Crystal & Symmetry & System & Method & Calculated band gap E$_g$ [eV] \\
\hline
In$_2$AlGaAs$_2$Sb$_2$ & No. 6 & +1.5% biaxial strain parallel to (001) & GW (G₀W₀@r2SCAN) & 0.5 \\